{"compound": "hexagonal Ca₃PdGa₃Si₂", "space_group": "P6̄2m", "method": "r2SCAN", "Pd quadrupolar coupling magnitude [MHz]": 8.16, "highest zero-field quadrupole resonance frequency of the Pd nuclei [MHz]": 2.45, "EFG V_zz (Ga) [×10²¹ V/m²]": -5.88, "η_Q(Ga)": 0.07, "Ga quadrupolar coupling magnitude [MHz]": 24.3, "highest zero-field quadrupole resonance frequency of the Ga nuclei [MHz]": 12.2}
{"compound": "tetragonal Sc₂CoAl₈", "space_group": "P4/mmm", "method": "r2SCAN", "Co quadrupolar coupling magnitude [MHz]": 10.5, "highest zero-field quadrupole resonance frequency of the Co nuclei [MHz]": 2.25}
{"compound": "monoclinic CaIn₂F₈", "space_group": "C2/m", "method": "r2SCAN", "In quadrupolar coupling magnitude [MHz]": 168, "highest zero-field quadrupole resonance frequency of the In nuclei [MHz]": 28.0}
{"compound": "orthorhombic CaMgNi", "space_group": "Pnma", "method": "r2SCAN", "Mg quadrupolar coupling magnitude [MHz]": 1.95, "highest zero-field quadrupole resonance frequency of the Mg nuclei [MHz]": 0.578, "EFG V_zz (Ni) [×10²¹ V/m²]": -1.20, "η_Q(Ni)": 0.36, "Ni quadrupolar coupling magnitude [MHz]": 4.70, "highest zero-field quadrupole resonance frequency of the Ni nuclei [MHz]": 2.40}
{"compound": "KCoMoCl6", "space_group": "C2", "method": "r2SCAN+U+rVV10", "Co quadrupolar coupling magnitude [MHz]": 84.3, "highest zero-field quadrupole resonance frequency of the Co nuclei [MHz]": 18.1, "EFG V_zz (Mo) [×10²¹ V/m²]": 0.73, "η_Q(Mo)": 0.30, "Mo quadrupolar coupling magnitude [MHz]": 0.391, "highest zero-field quadrupole resonance frequency of the Mo nuclei [MHz]": 0.115}
{"compound": "trigonal Cs₃KMg₂I₈", "space_group": "P3̄m1", "method": "r2SCAN+rVV10", "Mg quadrupolar coupling magnitude [MHz]": 4.79, "highest zero-field quadrupole resonance frequency of the Mg nuclei [MHz]": 1.44}
{"compound": "orthorhombic V₁₄MoAl", "space_group": "Cmmm", "method": "r2SCAN", "Al quadrupolar coupling magnitude [MHz]": 1.64, "highest zero-field quadrupole resonance frequency of the Al nuclei [MHz]": 0.491}
{"compound": "tetragonal Ti₂PdAl₈", "space_group": "P4/mmm", "method": "r2SCAN", "Pd quadrupolar coupling magnitude [MHz]": 71.1, "highest zero-field quadrupole resonance frequency of the Pd nuclei [MHz]": 21.3}
{"compound": "tetragonal HfTaMn", "space_group": "I4mm", "method": "r2SCAN", "Ta quadrupolar coupling magnitude [MHz]": 1024, "highest zero-field quadrupole resonance frequency of the Ta nuclei [MHz]": 219, "EFG V_zz (Mn) [×10²¹ V/m²]": -0.02}
{"compound": "TaNiTe2", "space_group": "P21/c", "method": "r2SCAN+rVV10", "Ta quadrupolar coupling magnitude [MHz]": 1336, "highest zero-field quadrupole resonance frequency of the Ta nuclei [MHz]": 285}
{"compound": "triclinic (XeF₂)(N₂O₄)", "space_group": "P1̄", "method": "r2SCAN+rVV10", "N quadrupolar coupling magnitude [MHz]": 1.46, "highest zero-field quadrupole resonance frequency of the N nuclei [MHz]": 1.20, "EFG V_zz (F) [×10²¹ V/m²]": 23.4, "η_Q(F)": 0.01}
{"compound": "monoclinic Ni₂CuB", "space_group": "C2/m", "method": "r2SCAN", "B quadrupolar coupling magnitude [MHz]": 0.212, "highest zero-field quadrupole resonance frequency of the B nuclei [MHz]": 0.106}
{"compound": "cubic La₃Pd₄Al₄", "space_group": "I4̄3m", "method": "r2SCAN", "Pd quadrupolar coupling magnitude [MHz]": 108, "highest zero-field quadrupole resonance frequency of the Pd nuclei [MHz]": 32.3, "EFG V_zz (Al) [×10²¹ V/m²]": -0.18, "η_Q(Al)": 0.00, "Al quadrupolar coupling magnitude [MHz]": 0.628, "highest zero-field quadrupole resonance frequency of the Al nuclei [MHz]": 0.188}
{"compound": "tetragonal HfNbPd", "space_group": "P4/nmm", "method": "r2SCAN", "Nb quadrupolar coupling magnitude [MHz]": 45.4, "highest zero-field quadrupole resonance frequency of the Nb nuclei [MHz]": 7.56, "EFG V_zz (Pd) [×10²¹ V/m²]": -8.46, "η_Q(Pd)": 0.00, "Pd quadrupolar coupling magnitude [MHz]": 135, "highest zero-field quadrupole resonance frequency of the Pd nuclei [MHz]": 40.5}
{"compound": "monoclinic Na₃Cr₂SbTe₆", "space_group": "C2/m", "method": "r2SCAN+rVV10", "Sb quadrupolar coupling magnitude [MHz]": 15.4, "highest zero-field quadrupole resonance frequency of the Sb nuclei [MHz]": 4.53}
{"compound": "Sr2CaAl2Sb4", "space_group": "C2/m", "method": "r2SCAN+rVV10", "Ca quadrupolar coupling magnitude [MHz]": 2.56, "highest zero-field quadrupole resonance frequency of the Ca nuclei [MHz]": 0.547, "EFG V_zz (Al) [×10²¹ V/m²]": -1.43, "η_Q(Al)": 0.26, "Al quadrupolar coupling magnitude [MHz]": 5.08, "highest zero-field quadrupole resonance frequency of the Al nuclei [MHz]": 1.51}